Calculated properties

Q: What does DFT (r2SCAN) give for ordered Pt₅In₀.₅Ga₀.₅ [C2/m, #12]?
A: The ΔEf is -0.3 eV/atom.

Task: estimate the DFT (r2SCAN) result for Mg2Zn2CdO5 [Cm].
Answer: mass density 4.909 g/cc, average nearest-neighbor distance 1.988 angstrom, a-axis lattice constant 17.18 angstrom, unit-cell parameter b 3.275 angstrom, c-axis length 4.644 angstrom and ∠(a, c) of the conventional cell 105.7 degrees

Q: What does DFT (LDA) give for MgPd2Al [Fm-3m]?
A: The density of states within about 0.2 eV of the Fermi energy is 0.370 states/eV per atom, the polycrystalline shear modulus in the Voigt-Reuss-Hill approximation is 43.68 GPa, the isotropic Young's modulus in the Voigt–Reuss–Hill (VRH) scheme is 119.5 GPa, the C11 is 172.8 GPa, the C12 is 138.9 GPa and the C44 is 80.66 GPa.

Q: What does DFT-PBEsol give for MgScCu₂ [Fm-3m, #225] (remark: without LO-TO splitting)?
A: The highest-frequency Γ mode without LO–TO splitting is 278 cm-1.

Task: estimate the hybrid DFT (HSE06) result for NaMgAgF₆ [P312, #149] (remark: doubtful: a missing or small moment may come from starting with too little spin, or none).
Answer: density of states within about 0.2 eV of the Fermi energy 1.028 states/eV per atom

Task: estimate the hybrid DFT (HSE06) result for ScTiNi2 [P4/mmm].
Answer: density of states within about 0.2 eV of the Fermi energy 0.640 states/eV per atom and Fermi-surface average of vF 4.493 10⁵ m/s

Q: What does hybrid DFT (HSE06) give for SbTe5 [P2/m] (+3% biaxial strain in the (001) plane)?
A: The calculated bandgap energy is 0.0 eV.

When Cu0.75Ni0.25 (alloy, Fm-3m) is measured, the band gap is 0 eV (metallic, no gap).
Task: estimate the HISS+SOC result for Cu₃Ni [P6₃/mmc, #194].
Answer: calculated bandgap energy 0.0 eV